Computed values

Within PBEsol, B2 TiRu in Pm-3m (+1% uniaxial strain along [001]) is found to have a DOS within ~0.2 eV of EF of 0.268 states/eV per atom, a mean carrier speed at the Fermi energy of 6.592 10⁵ m/s, a strain-induced change in total energy of 1.562 meV per atom and a σ (uniaxial, tension positive) of 3.534 GPa. Within PBE+D3(BJ), Bi2SbS3 in P3m1 is found to have a volume of 26.0 Å^3/atom.